Simulation summary

Compound & Symmetry & Case & Method & Remark & Result \\
\hline
rhombohedral Bi2Te3 & R-3m & C on Te's site, on the 6c site with 3 Bi + 2 Te neighbours at a mean 3.36 Å & HSE06 & spin-orbit coupling matters here, and is left out; may be too deep; this method missed its lab check & (+1/-1) level relative to the valence band maximum 0.19 eV; (+1/-1) level's depth below the conduction band minimum 0.67 eV \\
hexagonal La$_2$O$_3$ & #164 & Co$_{La}$, net magnetization 3 μB (q = -1), 2 μB (q = -2), metastable geometry for q = -2 & r2SCAN & it has rearranged away from the named sites & mass-weighted lattice relaxation ΔQ between the -1 and -2 charge states 6.98 amu^½ Å; maximum displacement of any atom between the q = -1 and q = -2 geometries 0.79 Å \\
monoclinic HfO$_2$ & #14 & Nb$_{Hf}$-Ca$_{Hf}$ associate, charge 0, spin 1/2, about C1 symmetry, nucleus: O with 3 Hf at 2.04 to 2.19 Å, 2.79 Å from the atom with the most spin & r2SCAN on HSE06 geometries & this charge is never the stable one & spin-up minus spin-down electron count in the atom's Voronoi cell 0.053 electrons \\
amorphous InGaZnO$_4$ (a-InGaZnO$_4$) & - & O atom (bonded to 1 In, 1 Ga and 2 Zn; 2.86 Å from the defect) at an O vacancy with one H 2.3 Å away (charge +1; as H on metal; the missing O was bonded to 1 In, 1 Ga and 2 Zn; the metals nearest to the vacant site are Ga at 2.0 Å, Zn at 2.2 Å, Zn at 2.4 Å, In at 3.0 Å and Ga at 3.1 Å) & r2SCAN & such values missed their lab check; a learned potential made the glass & ¹⁷O QCC (C_Q) 3.12 MHz; asymmetry parameter η of the electric field gradient tensor 0.62 \\
near-interface W_Si in the SiO$_2$/Si$_3$N$_4$ system & - & layer: amorphous SiO$_2$, distance from interface 2: 1.2 Å, bonded atoms: 1 N + 3 O & HSE06 & one site in one model; one charge is only metastable; this method missed its lab check & E − E$_V$ of amorphous Si$_3$N$_4$ for the vertical +2 → +1 transition 0.56 eV; energy gained by relaxing the defect in charge state +1 from the geometry of charge state +2 0.92 eV; 1D configuration coordinate offset ΔQ, charge states +2/+1 2.3 amu^½ Å \\
gallium on the arsenic site near the Al$_2$O$_3$/In$_{0.5}$Ga$_{0.5}$As(110) interface & - & depth 9.1 Å into In$_{0.5}$Ga$_{0.5}$As from interface 2 (bottom In$_{0.5}$Ga$_{0.5}$As(110)/Al$_2$O$_3$ interface), bonded to 2 Ga and 2 In & r2SCAN & one site in one model; shallow levels aren't counted & equilibrium trap charge state with the Fermi level at E$_v$ of In$_{0.5}$Ga$_{0.5}$As 0.00 e; charge state with the lowest formation energy for E$_F$ at the CBM of In$_{0.5}$Ga$_{0.5}$As -1 e \\
vacuum-separated Hf$_{0.5}$Zr$_{0.5}$O$_2$ (211) slab containing 5 cation planes and constructed from the antipolar orthorhombic structure (space group Pbca) & - & hkl in the 10.0 × 5.2 × 5.1 Å setting, alternating-plane Hf/Zr ordering, in-plane lattice free to relax, areas as cut from the crystal, unpassivated & r2SCAN+rVV10 & not checked against measurements & mean bond distance from O to its 2 nearest-neighbor cations at the surface where the vacuum level is higher 1.99 Å; mean atoms-in-molecules (AIM) charge per O atom bonded to 2 cations at the face whose vacuum level lies higher -1.25 e; mean bond distance from O to its 3 nearest-neighbor cations at the surface where the vacuum level is higher 2.15 Å; mean atoms-in-molecules (AIM) charge per O atom bonded to 3 cations at the face whose vacuum level lies higher -1.34 e; mean bond distance from O to its 4 nearest-neighbor cations at the surface where the vacuum level is higher 2.17 Å; mean atoms-in-molecules (AIM) charge per O atom bonded to 4 cations at the face whose vacuum level lies higher -1.34 e \\
C-type Y$_2$O$_3$ & - & Ge$_{Y}$-Ge$_{Y}$ associate, charge -1, spin 1/2, on the Y site with 6 O at a mean 2.28 Å and the Y site with 6 O at a mean 2.28 Å, about C1 symmetry, nucleus: Ge with 3 O at 1.92 to 2.03 Å, part of the defect, 3.73 Å from the atom with the most spin & PBEsol on HSE06 geometries & this charge is never the stable one & ⁷³Ge quadrupolar coupling constant 53.7 MHz; spin-up minus spin-down electron count in the atom's Voronoi cell 0.002 electrons \\
a-In–Ga–Zn–O with cation ratio In:Ga:Zn = 2:1:3 & - & Ga atom (neighbours O at 1.82, 1.85, 1.85 and 1.90 Å; nearest metal Zn at 2.89 Å; 4.85 Å from the defect) at an O vacancy with one H 3.0 Å away (charge 0; as H on metal; the missing O was bonded to 2 In and 2 Zn; the metals nearest to the vacant site are In at 1.8 Å, Zn at 2.1 Å, Zn at 2.1 Å, Zn at 2.5 Å and Zn at 3.4 Å) & HSE06 on r2SCAN geometries & a learned potential made the glass; the structure isn't a minimum in HSE06; this form is never the stable one in HSE06 & spin-up minus spin-down s-electron count in the atomic PAW sphere 0.002 electrons; p-electron spin moment of the atom within its PAW sphere 0.002 electrons; d component of the site-projected spin magnetisation (PAW sphere) 0.001 electrons \\
amorphous SiBCN with 8% H (modelled as Si28B24N54C8H10) & - & reaction B-C + HBr → B-Br + H-C of one molecule with one B-C bond, at one 1.55 Å bond picked as typical, with the attacked B bonded to 2 N and 1 C, and the leaving C to 2 B and 2 Si at angles of 99°, 111° and 118° to the bond, before the molecule comes & r2SCAN+rVV10 & the glass is a bond-switching model & Bader atomic charge Q of the attacked boron centre 2.18 e; leaving C Bader charge -2.74 e \\
uncovered Ir(111) surface & - & reaction Cu(acac)2 → Cu(acac)* + acac* (dissociative adsorption), periodic surface cell, 1.02 nm² & rev-vdW-DF2//r2SCAN+rVV10 & r2SCAN+rVV10 missed its lab check on barriers; a higher saddle may lie on the way; a lower path may exist; crowded by its periodic images; the saddle covers only a later part of the step; the saddle covers only part of the step & reverse reaction barrier 0.24 eV \\
HfN & Fm-3m & Nb on Hf's site, rich limits set by the pure elements or spontaneous vacancies, ignoring other compounds & r2SCAN & not checked against measurements & solution energy of Nb under Hf-rich conditions, relative to bulk Nb 0.80 eV; solution energy of Nb under N-rich conditions, relative to bulk Nb -0.09 eV \\
GaP (F-43m) with Si replacing 3.12% of the P atoms (7.7×10²⁰ cm⁻³) & - & periodic dopants in the neutral charge state, lattice vectors of the r2SCAN-relaxed undoped host, spin-orbit effects omitted & LAK on r2SCAN geometries & not checked against measurements & E$_V$ − E$_F$ 0.183 eV; conduction band minimum relative to the Fermi level 2.296 eV \\
Ru & P63/mmc & randomly placed Ti atoms on Ru sites, 6.2 per 100 lattice sites & r2SCAN on PBEsol geometries & - & DOS at E$_F$ 0.79 states/(eV atom) \\
low quartz (SiO$_2$) & - & Mg$_{Si}$-Hf$_{Si}$ associate, q = -1, S = 1/2, approximately C1 symmetry & HSE06 & HSE06, which gave the structure, may spread the hole too far & total hafnium spin population 0.00 electrons; total magnesium spin population -0.01 electrons; total oxygen spin population 1.01 electrons; total silicon spin population 0.00 electrons \\
ligand-exchange equilibrium [MoO$_2$(C$_6$H$_5$O$_2$)$_2$] + C$_6$H$_6$O$_2$ ⇌ [MoO(C$_6$H$_4$O$_2$)(C$_6$H$_5$O$_2$)$_2$] + H$_2$O in water & - & ligand, in any protonation state: catecholate & PBE0-D3(BJ)/SMD//B3LYP-D4 with 12 explicit outer waters & not checked against measurements, and ωB97M-V/SMD's mean absolute error on binding constants is 2.5 log units & log10 equilibrium constant (25 °C) -5.2 \\